Simulation summary

## Pd₄Ge (P1̄), (221) face
RPBE results
surface formation energy: 0.94 J/m²

## Rh₃Ti₄ (I4/mmm), (112) face
DFT-r2SCAN results
surface formation energy: 2.03 J/m²

## Bi₇Pd₈RhY₈ (F4̄3m), (331) face
DFT-r2SCAN results
surface formation energy: 1.14 J/m²

## Cu2BeSnTe4 (I-42m), (001) surface
DFT-r2SCAN results
surface formation energy: 0.38 J/m²

## Ir₂W (Cmcm), (131) face
DFT-r2SCAN results
surface formation energy: 3.32 J/m²

## GaZnNi (P4₂/mmc), (312) face, no spin
DFT-r2SCAN results
surface formation energy: 1.49 J/m²

## Al₁₆Ag₁₅LiSe₈S₂₄ (P1), (13̄2) face
DFT-r2SCAN results
surface formation energy: 0.53 J/m²

## SmInS3 (R3c), (0001) surface
r2SCAN+rVV10 results
surface formation energy: 0.47 J/m²

## Ni₂ZrB₂ (I4/mmm), (112) face, no spin
DFT-r2SCAN results
surface formation energy: 2.36 J/m²

## Al₃PtZr₂ (P6₃/mmc), (213̄0) face
DFT-r2SCAN results
surface formation energy: 1.91 J/m²

## SnIn₄S₄ (Pa3̄), (111) face
DFT-r2SCAN results
surface formation energy: 0.51 J/m²

## In₂SrP₂ (P6₃/mmc), (202̄1) face
r2SCAN+rVV10 results
remark: may be polar
surface formation energy: 0.94 J/m²

## ZnLa₂BaS₅ (I4/mcm), (102) face
DFT-r2SCAN results
surface formation energy: 0.62 J/m²

## Ni2ZrGe (P63/mmc), (10-13) surface
DFT-r2SCAN results
surface formation energy: 2.02 J/m²

## SnHg₂SiAs₄ (I4̄), (114) face
r2SCAN+rVV10 results
surface formation energy: 0.68 J/m²

## Ni₂Mn (P4/mmm), (100) face
DFT-r2SCAN results
surface formation energy: 2.35 J/m²

## Ga₃₁TlO₄₈ (P1), (110) face
DFT-r2SCAN results
surface formation energy: 1.36 J/m²

## K₂Si (R3̄m), (011̄8) face
r2SCAN+rVV10 results
surface formation energy: 0.28 J/m²

## YAgSnSb (P4/nmm), (102) surface
DFT-r2SCAN results
surface formation energy: 0.80 J/m²

## Sb₅Se₈ (F4̄3m), (331) face
r2SCAN+rVV10 results
remark: perhaps lowered by a distortion
surface formation energy: 0.23 J/m²

## ordered Ta₀.₅Nb₀.₅O₂ (I4₁), (130) face
DFT-r2SCAN results
surface formation energy: 1.45 J/m²

## GaAlP2 (I-42d), (211) surface
DFT-r2SCAN results
surface formation energy: 1.17 J/m²

## Sn₂Na₂Se₃ (I2₁3), (332) face
r2SCAN+rVV10 results
surface formation energy: 0.41 J/m²

## Ti5P3 (Pnma), (011) surface
DFT-r2SCAN results
surface formation energy: 1.62 J/m²

## Pd4Ag (R-3m), (01-15) surface
DFT-r2SCAN results
surface formation energy: 1.39 J/m²

## WTi (Fd3̄m), (111) face
DFT-r2SCAN results
surface formation energy: 2.48 J/m²

## La2ZrO5 (Pnma), (013) surface
DFT-r2SCAN results
surface formation energy: 0.96 J/m²

## iron monoxide (C2/c), (101̄) face
r2SCAN+U results
surface formation energy: 0.75 J/m²

## La17Sn6RuO36 (P1), (2-10) surface
DFT-r2SCAN results
surface formation energy: 0.70 J/m²

## Ge7Si (P-43m), (111) surface
DFT-r2SCAN results
remark: may be polar
surface formation energy: 1.33 J/m²

## NiTa₂P (P2₁/m), (100) face, no spin
DFT-r2SCAN results
surface formation energy: 2.38 J/m²

## Cd₃Ti₃O (Fd3̄m), (100) face
DFT-r2SCAN results
surface formation energy: 1.01 J/m²